Simulation summary

| compound | system | functional | remark | isotropic part of the ²⁹Si hyperfine tensor [MHz] | ²⁹Si anisotropic HFCC A_aniso (A∥ = A_iso + 2A_aniso) [MHz] |
|---|---|---|---|---|---|
| Si | B–Cr complex (B_Si–Cr_i), charge 0, spin 5/2, about C3v symmetry, nucleus: Si with 4 Si at 2.34 to 2.36 Å, 4.81 Å from the atom with the most spin, mean of 3 alike | r2SCAN on HSE06 geometries | the isotropic part lacks core polarization | -5.03 | -0.37 |